First-principles data

Crystal & Space group & System & Theory & Result & experiment \\
\hline
Cd$_2$SeTe & P3m1, no. 156 & - & GGA-PBEsol & unit cell dimension a 4.433 Å; unit cell dimension c 7.256 Å; calculated density 5.800 g/cc; mean nearest-neighbour distance 2.675 Å; minimum distance from Cd to any other atom 2.630 Å & - \\
ZrAgTeSe & R3m, no. 160 & 2 GPa & GGA-PBEsol & unit cell dimension a 3.738 Å; unit cell dimension c 22.03 Å; calculated density 7.581 g/cc; mean nearest-neighbour distance 2.778 Å; minimum distance from Te to its nearest neighbors 2.888 Å; maximum distance from Te to its first-shell neighbors 2.940 Å & - \\
Ti$_2$CN & R$\bar{3}$m, no. 166 & ε$_{biax}$ = +1.5% in the (0001) plane & LDA & unit cell dimension a 3.025 Å; unit cell dimension c 14.51 Å; calculated density 5.276 g/cc; mean nearest-neighbour distance 2.123 Å; minimum distance from N to its nearest neighbors 2.126 Å; maximum distance from N to its first-shell neighbors 2.126 Å & - \\
Mg$_3$Zn$_2$O$_5$ & R$\bar{3}$m, no. 166 & uniaxial strain ε = -1% along [1$\bar{1}$00] & GGA-PBEsol & unit cell dimension a 2.976 Å; unit cell dimension c 36.71 Å; calculated density 4.986 g/cc; mean nearest-neighbour distance 2.097 Å; minimum distance from O to its nearest neighbors 2.085 Å; maximum distance from O to its first-shell neighbors 2.141 Å & - \\
HfSiO4 & P-3m1 & - & GGA-PBE & unit cell dimension a 5.552 Å; unit cell dimension c 10.19 Å; calculated density 3.304 g/cc; mean nearest-neighbour distance 1.748 Å; minimum distance from Si to its nearest neighbors 1.626 Å; maximum distance from Si to its first-shell neighbors 1.673 Å & HfSiO4 (tetragonal, I41/amd): density = 7 g/cm³ (298 K) \\
Bi$_2$Te$_3$ (bismuth telluride) & R$\bar{3}$m, no. 166 & ε$_{biax}$ = +2.4% in the (0001) plane & PBE+D3(BJ) & unit cell dimension a 4.493 Å; unit cell dimension c 29.47 Å; calculated density 7.743 g/cc; mean nearest-neighbour distance 3.124 Å; minimum distance from Te to its nearest neighbors 3.090 Å; maximum distance from Te to its first-shell neighbors 3.262 Å & unstrained Bi2Te3 (hexagonal, R-3m): a = 4.383, c = 30.487 Å; unstrained Bi2Te3 (tetradymite, R-3m): density = 7.7 g/cm³ \\
W$_3$MoS$_7$Se & P3m1, no. 156 & - & r²SCAN+D3(BJ) & unit cell dimension a 3.184 Å; unit cell dimension c 24.93 Å; calculated density 7.213 g/cc; mean nearest-neighbour distance 2.415 Å & - \\
Th$_2$Co$_{17}$ & R$\bar{3}$m, no. 166 & uniaxial strain ε = +1.5% along [11$\bar{2}$0] & GGA-PBEsol & unit cell dimension a 8.240 Å; unit cell dimension c 11.93 Å; calculated density 10.30 g/cc; mean nearest-neighbour distance 2.407 Å; minimum distance from Co to its nearest neighbors 2.326 Å; maximum distance from Co to its first-shell neighbors 2.942 Å & - \\
VSnSe$_4$ & P$\bar{3}$m1, no. 164 & - & PBE+D3(BJ) & unit cell dimension a 3.648 Å; unit cell dimension c 11.63 Å; calculated density 6.013 g/cc; mean nearest-neighbour distance 2.612 Å; minimum distance from Se to its nearest neighbors 2.545 Å; maximum distance from Se to its first-shell neighbors 2.679 Å & - \\
Be$_4$Se$_3$S & P$\bar{4}$3m, no. 215 & - & GGA-PBE & unit cell dimension a 5.105 Å; calculated density 3.807 g/cc; mean nearest-neighbour distance 2.179 Å; minimum distance from S to its nearest neighbors 2.147 Å; maximum distance from S to its first-shell neighbors 2.147 Å & - \\
AuInSn$_2$ & P$\bar{3}$m1, no. 164 & - & GGA-PBEsol & unit cell dimension a 4.472 Å; unit cell dimension c 5.933 Å; calculated density 8.876 g/cc; mean nearest-neighbour distance 2.865 Å & - \\
PdSb2 & C2/c & -2.4% biaxial strain in the (001) plane & GGA-PBEsol & unit cell dimension a 7.085 Å; unit cell dimension b 6.607 Å; unit cell dimension c 6.857 Å; calculated density 8.054 g/cc; mean nearest-neighbour distance 2.572 Å; minimum distance from Pd to its nearest neighbors 2.572 Å & unstrained PdSb2 (pyrite, Pa-3): density = 8.625 g/cm³ (298 K) \\